{"compound": "am-Ga2O3", "system": "Ga atom (bonded to 4 O; 3.37 Å from the defect) at an O vacancy with one H 2.3 Å away (charge -1; as H on metal; the missing O was bonded to 3 Ga; the metals nearest to the vacant site are Ga at 1.0 Å, Ga at 1.7 Å, Ga at 3.0 Å, Ga at 3.5 Å and Ga at 3.6 Å)", "method": "HSE06 on r2SCAN geometries", "remark": "such values missed their lab check; a learned potential made the glass; metals trap two of the electrons; includes a lasting rearrangement of the glass; the sign means little, as η is near 1", "⁷¹Ga quadrupolar coupling constant C_Q [MHz]": -18.5}
{"compound": "amorphous In-Ga oxide (In:Ga = 1:1)", "system": "Ga atom (bonded to 4 O; 3.43 Å from the defect) at an O vacancy (charge 0; the missing O was bonded to 3 Ga; nearest metals Ga at 1.5 Å, Ga at 1.6 Å, Ga at 2.4 Å, In at 3.4 Å and Ga at 3.4 Å)", "method": "DFT (r2SCAN)", "remark": "such values missed their lab check; a learned potential made the glass", "⁷¹Ga quadrupolar coupling constant C_Q [MHz]": 14.6, "asymmetry parameter of the nuclear quadrupole interaction": 0.68}
{"compound": "amorphous GaZnO_x (Ga/Zn = 2/1)", "system": "Ga atom (bonded to 5 O; 2.60 Å from the defect) at interstitial H (charge +1; as a hydroxyl; nearest metals Ga at 2.3 Å, Ga at 2.4 Å, Ga at 2.6 Å, Ga at 3.3 Å and Ga at 3.3 Å)", "method": "LAK on r2SCAN geometries", "remark": "such values missed their lab check; a learned potential made the glass", "⁷¹Ga quadrupolar coupling constant C_Q [MHz]": 18.5}
{"compound": "amorphous InGaO_x (In/Ga = 1/2)", "system": "Ga atom (bonded to 4 O at 1.80 to 1.89 Å), defect-free, quenched sample 4", "method": "DFT (r2SCAN)", "remark": "such values missed their lab check; a learned potential made the glass; the sign means little, as η is near 1", "⁷¹Ga quadrupolar coupling constant C_Q [MHz]": 19.0, "asymmetry parameter of the nuclear quadrupole interaction": 0.93}
{"compound": "non-crystalline In–Ga–Zn oxide with [In]:[Ga]:[Zn] = 3:2:1", "system": "Ga atom (with a share of the trapped electrons; neighbours O at 1.88, 1.91 and 1.94 Å; nearest metal Ga at 2.38 Å; 1.73 Å from the defect) at an O vacancy holding one H (charge -1; as H on metal; the missing O was bonded to 2 In and 2 Ga; nearest metals Ga at 1.6 Å, Ga at 1.7 Å, In at 2.5 Å, In at 2.9 Å and In at 3.5 Å)", "method": "LAK on r2SCAN geometries", "remark": "such values missed their lab check; a learned potential made the glass; metals trap two of the electrons, and in HSE06 such forms are almost never as stable as charge +1; includes a lasting rearrangement of the glass; the sign means little, as η is near 1", "⁷¹Ga quadrupolar coupling constant C_Q [MHz]": 23.8, "asymmetry parameter of the nuclear quadrupole interaction": 0.99}
{"compound": "non-crystalline In–Ga–Zn oxide with [In]:[Ga]:[Zn] = 1:3:2", "system": "Ga atom (with a share of the trapped electrons; neighbours O at 1.84, 1.89 and 1.90 Å; nearest metal Ga at 2.50 Å; 1.58 Å from the defect) at an O vacancy with one H 2.2 Å away (charge -1; as H on metal; the missing O was bonded to 3 Ga; the metals nearest to the vacant site are Ga at 1.6 Å, Ga at 1.6 Å, Ga at 2.5 Å, Ga at 3.2 Å and Ga at 3.3 Å)", "method": "HSE06 on r2SCAN geometries", "remark": "such values missed their lab check; a learned potential made the glass; metals trap two of the electrons, and in HSE06 such forms are almost never as stable as charge +1; the sign means little, as η is near 1", "⁷¹Ga quadrupolar coupling constant C_Q [MHz]": 18.4, "asymmetry parameter of the nuclear quadrupole interaction": 1}
{"compound": "amorphous GaZnO_x (Ga/Zn = 5/1)", "system": "Ga atom (neighbours O at 1.84, 1.84 and 1.94 Å; H at 1.54 Å; nearest metal Ga at 2.96 Å; 1.54 Å from the defect) at an O vacancy holding one H (charge -1; as H on metal; the missing O was bonded to 3 Ga; nearest metals Ga at 1.8 Å, Ga at 1.8 Å, Ga at 1.9 Å, Zn at 3.6 Å and Ga at 3.6 Å)", "method": "DFT (r2SCAN)", "remark": "such values missed their lab check; a learned potential made the glass; metals trap two of the electrons", "⁷¹Ga quadrupolar coupling constant C_Q [MHz]": -32.1, "asymmetry parameter of the nuclear quadrupole interaction": 0.66}
{"compound": "non-crystalline In–Ga–Zn oxide with [In]:[Ga]:[Zn] = 1:2:1", "system": "Ga atom (bonded to 5 O at 1.84 to 2.06 Å), defect-free, quenched sample 7", "method": "HSE06 on r2SCAN geometries", "remark": "such values missed their lab check; a learned potential made the glass", "⁷¹Ga quadrupolar coupling constant C_Q [MHz]": -14.5}
{"compound": "amorphous In-Ga oxide (In:Ga = 1:5)", "system": "Ga atom (bonded to 4 O; to 5 O without the defect; 3.43 Å from the defect) at an O vacancy holding one H (charge -1; as H on metal; the missing O was bonded to 1 In and 2 Ga; nearest metals In at 1.8 Å, Ga at 2.0 Å, Ga at 2.2 Å, Ga at 3.3 Å and Ga at 3.5 Å)", "method": "LAK on r2SCAN geometries", "remark": "such values missed their lab check; a learned potential made the glass; metals trap two of the electrons, and in HSE06 such forms are almost never as stable as charge +1; the sign means little, as η is near 1", "⁷¹Ga quadrupolar coupling constant C_Q [MHz]": 14.5}
{"compound": "non-crystalline In–Ga–Zn oxide with [In]:[Ga]:[Zn] = 3:1:2", "system": "Ga atom (bonded to 4 O; 3.06 Å from the defect) at interstitial H (charge +1; as a hydroxyl; nearest metals Zn at 2.3 Å, Zn at 2.5 Å, Zn at 2.8 Å, Ga at 3.1 Å and Zn at 3.1 Å)", "method": "LAK on r2SCAN geometries", "remark": "such values missed their lab check; a learned potential made the glass", "⁷¹Ga quadrupolar coupling constant C_Q [MHz]": 17.4}
{"compound": "non-crystalline In–Ga–Zn oxide with [In]:[Ga]:[Zn] = 10:1:1", "system": "Ga atom (neighbours O at 1.80, 1.87, 1.87 and 1.88 Å; nearest metal In at 3.09 Å; 2.67 Å from the defect) at interstitial H (charge +1; as a hydroxyl; nearest metals In at 2.6 Å, Ga at 2.7 Å, In at 2.7 Å, In at 3.3 Å and In at 3.4 Å)", "method": "LAK on r2SCAN geometries", "remark": "such values missed their lab check; a learned potential made the glass; includes a lasting rearrangement of the glass", "⁷¹Ga quadrupolar coupling constant C_Q [MHz]": 23.6, "asymmetry parameter of the nuclear quadrupole interaction": 0.83}
{"compound": "amorphous In-Ga-Zn oxide (In:Ga:Zn = 2:3:1)", "system": "Ga atom (bonded to 5 O; 3.94 Å from the defect) at an O vacancy (charge +2; the missing O was bonded to 2 In, 1 Ga and 1 Zn; nearest metals In at 2.0 Å, Zn at 2.0 Å, In at 2.4 Å, Ga at 2.6 Å and Ga at 3.6 Å)", "method": "DFT (r2SCAN)", "remark": "such values missed their lab check; a learned potential made the glass", "⁷¹Ga quadrupolar coupling constant C_Q [MHz]": -20.4, "asymmetry parameter of the nuclear quadrupole interaction": 0.52}
{"compound": "non-crystalline In–Ga–Zn oxide with [In]:[Ga]:[Zn] = 1:4:1", "system": "Ga atom (neighbours O at 1.79, 1.81 and 1.86 Å; H at 1.71 Å; nearest metal Zn at 3.05 Å; 1.71 Å from the defect) at an O vacancy holding one H (charge +1; as H on metal; the missing O was bonded to 1 In, 1 Ga and 1 Zn; nearest metals Ga at 1.9 Å, In at 2.1 Å, Zn at 2.2 Å, Ga at 3.5 Å and Zn at 3.6 Å)", "method": "LAK on r2SCAN geometries", "remark": "such values missed their lab check; a learned potential made the glass; the sign means little, as η is near 1", "⁷¹Ga quadrupolar coupling constant C_Q [MHz]": 27.1, "asymmetry parameter of the nuclear quadrupole interaction": 0.94}
{"compound": "amorphous GaZnO_x (Ga/Zn = 1/1)", "system": "Ga atom (bonded to 4 O at 1.84 to 1.89 Å), defect-free, quenched sample 3", "method": "DFT (r2SCAN)", "remark": "such values missed their lab check; a learned potential made the glass", "⁷¹Ga quadrupolar coupling constant C_Q [MHz]": 10.8, "asymmetry parameter of the nuclear quadrupole interaction": 0.85}
{"compound": "non-crystalline In–Ga–Zn oxide with [In]:[Ga]:[Zn] = 1:1:2", "system": "Ga atom (bonded to 4 O at 1.79 to 2.00 Å), defect-free, quenched sample 7", "method": "HSE06 on r2SCAN geometries", "remark": "such values missed their lab check; a learned potential made the glass", "⁷¹Ga quadrupolar coupling constant C_Q [MHz]": 28.9}
{"compound": "non-crystalline In–Ga–Zn oxide with [In]:[Ga]:[Zn] = 1:1:4", "system": "Ga atom (bonded to 4 O; 2.65 Å from the defect) at interstitial H (charge -1; as H on metal; nearest metals Zn at 1.6 Å, Ga at 2.2 Å, Ga at 2.6 Å, Ga at 3.0 Å and Zn at 3.1 Å)", "method": "LAK on r2SCAN geometries", "remark": "such values missed their lab check; a learned potential made the glass; usually not the lowest form at this charge; includes a lasting rearrangement of the glass", "⁷¹Ga quadrupolar coupling constant C_Q [MHz]": -27.0}
{"compound": "amorphous Ga-Zn oxide (Ga:Zn = 1:5)", "system": "Ga atom (bonded to 4 O; 3.30 Å from the defect) at interstitial H (charge -1; as a hydroxyl; nearest metals Zn at 2.4 Å, Zn at 2.5 Å, Zn at 2.5 Å, Zn at 2.8 Å and Zn at 3.1 Å)", "method": "HSE06 on r2SCAN geometries", "remark": "such values missed their lab check; a learned potential made the glass; it may ionize in a larger cell; metals trap two of the electrons, and in HSE06 such forms are almost never as stable as charge +1", "⁷¹Ga quadrupolar coupling constant C_Q [MHz]": -13.5}
{"compound": "amorphous InGaZnO4 with a low mass density of 4.75 g cm⁻³", "system": "Ga atom (bonded to 4 O; 3.05 Å from the defect) at an O vacancy with one H 4.1 Å away (charge +1; as H on metal; the missing O was bonded to 2 Ga and 1 Zn; the metals nearest to the vacant site are Zn at 2.0 Å, Ga at 2.5 Å, Ga at 3.3 Å, In at 3.6 Å and In at 3.7 Å)", "method": "HSE06 on r2SCAN geometries", "remark": "such values missed their lab check; a learned potential made the glass; includes a lasting rearrangement of the glass", "⁷¹Ga quadrupolar coupling constant C_Q [MHz]": -10.0}
{"compound": "non-crystalline In–Ga–Zn oxide with [In]:[Ga]:[Zn] = 1:3:6", "system": "Ga atom (bonded to 4 O; 3.98 Å from the defect) at an O vacancy holding one H (charge +1; as H on metal; the missing O was bonded to 1 Ga and 3 Zn; nearest metals Zn at 1.6 Å, Ga at 2.3 Å, Zn at 2.5 Å, Ga at 3.0 Å and Zn at 3.2 Å)", "method": "LAK on r2SCAN geometries", "remark": "such values missed their lab check; a learned potential made the glass", "⁷¹Ga quadrupolar coupling constant C_Q [MHz]": -12.1}